Simulation summary

Within transition-state theory on r2SCAN+rVV10 (no better than guessing on published processes), the initial uptake of bis(ethylcyclopentadienyl)ruthenium with no inhibitor on bare Mo(110) versus methylated amorphous SiO2 (a model of SiOCH), with 2.8 Si-CH3 and 1.4 OH per nm² (precursor at 10 Pa) (remark: this method missed its lab check on sticking probabilities; first steps on ideal surfaces, not a film's selectivity; one patch of a glass that a learned potential made; the limits are for a further step that takes 1 s or no time; the slab may have a lower form; this approach missed its lab check on selectivity; uptake on Mo(110) may be too high; uptake on SiOCH may be too high) is found to have a lower limit of log10 of the uptake rate on Mo(110) over that on SiOCH (150 °C) of 18.8 and a upper limit of log10 of the uptake rate on Mo(110) over that on SiOCH (150 °C) of 22.8.